Within r2SCAN, germanium(II) telluride (GeTe) (space group R3m) (polar rhombohedral structure, in compression along [2-1-10], other stresses relaxed) (remark: past the first instability in r2SCAN) is found to have a stiffness of the softest long-wavelength acoustic wave (at 14% compressive strain) of 4.2 GPa, a stiffness of the softest long-wavelength acoustic wave (at 16% compressive strain) of -0.2 GPa, a stiffness of the softest long-wavelength acoustic wave (at 18% compressive strain) of -6.0 GPa and a stiffness of the softest long-wavelength acoustic wave (at 19% compressive strain) of -14.9 GPa.
PtAl2 (space group Fm-3m) (fluorite-type structure, under a constant hydrostatic pressure of 8 GPa, in tension along [100], other stresses relaxed, stress and strain counted from the hydrostatic state) was studied in r2SCAN, where its stiffness of the softest long-wavelength acoustic wave (at 7.5% tensile strain) equals 0.7 GPa.
Ti5Si3 (space group P63/mcm) (Mn5Si3-type structure, in tension along [10-10], other stresses relaxed) was studied in r2SCAN, where its stiffness of the softest long-wavelength acoustic wave (at 15% tensile strain) equals 52.3 GPa and its stiffness of the softest long-wavelength acoustic wave (at 17.5% tensile strain) equals 42.4 GPa.
cobalt metal (Co) (space group P6_3/mmc) (isotropic in-plane tensile strain, (10-10) orientation, out-of-plane lattice spacing optimized) was studied in PBEsol (remark: past the first instability in PBEsol), where its stiffness of the softest long-wavelength acoustic wave (at 8% biaxial strain) equals 14.6 GPa and its stiffness of the softest long-wavelength acoustic wave (at 10% biaxial strain) equals -10.8 GPa.